r2SCAN gives Ni2Co2GeSi3 (space group Pm) (remark: doubtful: it includes the strain energy of another functional's geometry) a formation energy of -0.37 eV/atom.

r2SCAN gives SnSi3C2Ge2 (space group Pmm2) (+1.6% biaxial strain in the (001) plane) (remark: doubtful) a total energy per atom referenced to zero strain of 1.030 meV/atom.

WC predicts that sphalerite (ZnS) (+1.5% shear strain between [110] and [001]) has a lowest ω_opt(Γ) (< 0 if imaginary) of 287.1 cm-1.

r2SCAN predicts that Zr3Hf2N5 (space group R-3m) (-0.5% uniaxial strain along [010]) has a near-Fermi-level density of states (DOS, window half-width ≈ 0.2 eV) of 0.312 states/eV per atom, a total energy per atom referenced to zero strain of 0.382 meV/atom and a uniaxial stress (tension positive) of -1.914 GPa.

HSE06 gives W2S3Te (space group P-6m2) (P3m1 order with 15% unlike pairs) (remark: doubtful: it includes the strain energy of another functional's geometry) a configurational energy relative to the ordered P3m1 structure containing 20% unlike pairs of 7.000 meV/atom.

PBEsol gives FeMg3F8 (space group Cmmm) (+5.4% shear strain between [010] and [100]) a maximum local spin moment of 3.555 μB, a total energy per atom referenced to zero strain of 1.959 meV/atom and a stress in shear of 1.031 GPa.

PBEsol predicts that wurtzite MnN has a volume per atom of 9.5 Å^3/atom.

PBE gives MgSrBr4 (space group R-3m) a volume per atom of 30.7 Å^3/atom.

PBEsol gives SnTiSr2O6 (space group P4/mmm) (on the lattice of Sr2ZrSnO6) a calculated band gap of 1.67 eV.

GFN1-xTB (tight binding) gives a two-dimensional (2D) nanosheet of Mo2WS6 (+3.6% biaxial strain in its plane) a calculated lowest direct band-gap energy E_dir of 0.822 eV.

PET-OMAD-S (machine-learned potential) predicts that TiSiC2 (space group P63mc) has a lowest ω_opt(Γ) (< 0 if imaginary) of 103.8 cm-1.

PBE gives GeHf2O6 (space group C2) a mean distance between the hafnium site and the 4 closest atoms of 1.953 Å.

PBEsol predicts that Zn3SSe2 (space group P3m1) (+1% uniaxial strain along [1-100]) has a volume per atom of 21.4 Å^3/atom.

MACE-MPA-0 (machine-learned potential) gives Ni6BPb2 (space group P-62m) a formation energy of 0.06 eV/atom.

LDA gives Sn2S3Se (space group Pmc21) (+2.4% uniaxial strain along [010], other dimensions held) an electron band mass of 0.31 m0.

LDA predicts that TiZrSi4 (space group Amm2) (-1.2% biaxial strain in the (100) plane) has a volume per atom of 14.7 Å^3/atom.